* interstitial O at the asymmetric 52.2° grain boundary (3 -4 0)/(2 -11 10) (Σ75) in bcc W, site ranked 83 of 117 from the most stable by a learned potential, 0.66 solute atoms per nm²: PBEsol (remark: not checked against measurements) binding energy relative to the solute's most stable bulk W site, negative when bound -0.88 eV